An O atom (neighbours Ga at 2.03 Å (which has 5 O), In at 2.04 Å (4 O), In at 2.22 Å (6 O); 2.34 Å from the defect) at an O vacancy (charge +2; the missing O was bonded to 2 In and 1 Ga; nearest metals In at 2.3 Å, In at 2.5 Å, Ga at 3.0 Å, In at 3.2 Å and Ga at 3.4 Å) in amorphous InGaZnO4 (1 eV broadening, energy scale calibrated to ZnO's measured peak) was studied in LAK with a full core hole on r2SCAN geometries (remark: such values missed their lab check; a learned potential made the glass), where its O K-edge XANES onset energy at σ = 0.25 Mb equals 531.13 eV, its centre of gravity of the oxygen K-edge X-ray absorption spectrum over 528–548 eV equals 538.21 eV, its 1st peak energy in O K-XANES (of 5 peaks) equals 532.3 eV, its O K-edge XAS peak position (peak 2 of 5) equals 534.0 eV, its oxygen K-edge NEXAFS peak position (3rd peak out of 5) equals 537.5 eV and its energy position of peak 4 of 5 in the O K-edge X-ray absorption near-edge structure equals 539.2 eV.